Simulation summary

| compound | symmetry | case | method | remark | surface energy [J/m^2] |
|---|---|---|---|---|---|
| VTaH(010) slab | Cm, No. 8 | film thickness 8.1 Å | MACE-MPA-0 (machine-learned potential) | - | 2.49 |
| AlInPAs(11$\bar{2}$0) slab | R3m, No. 160 | film thickness 8.2 Å | PBE | - | 0.53 |
| WTiO4 | P21/c | (001) surface, 5.0 Å film | PET-MAD-S 1.6 (machine-learned potential) | - | 1.23 |
| MgZnO2 | P3m1 | (11-20) surface, 8.2 Å film | optB86b-vdW | doubtful: it includes the strain energy of another functional's geometry | 1.41 |
| Pb$_5$SSe$_2$Te$_2$(11$\bar{2}$0) slab | R3m, No. 160 | film thickness 4.4 Å | PBEsol | - | 0.26 |
| IrTe2 | C2/m | (100) surface, 10.0 Å film | r2SCAN | doubtful: it includes the strain energy of another functional's geometry | 0.61 |
| Al$_5$W(10$\bar{1}$0) slab | P6$_3$22, No. 182 | film thickness 12.6 Å | revPBE | doubtful: it includes the strain energy of another functional's geometry | 2.05 |
| SnSe$_2$ (tin diselenide) | Fd$\bar{3}$m, No. 227 | (001) slab, film thickness 8.3 Å | r2SCAN | doubtful: it includes the strain energy of another functional's geometry | 0.30 |